DFT results

compound; symmetry; case; method; volume [Å³/atom]
hafnium zirconium niobium nitride (HfZr4NbN6); Cm; -1.5% (001) biaxial strain; PET-MAD-S 1.6 (machine-learned potential); 12
Co2Ni3Si10; I4/mmm; -; MACE-MPA-0 (machine-learned potential); 13
NbS4Sb; Cmmm; -; PET-OMAD-S (machine-learned potential); 23
tin silicide (SnSi3); R3m; -; WC; 23